DFT results

Pd8Si2Te (No. 12)
functional: DFT (r2SCAN)
CIELAB lightness L*: 79
a* value: 1
b* (CIELAB color): 4
CIELAB chroma C*: 4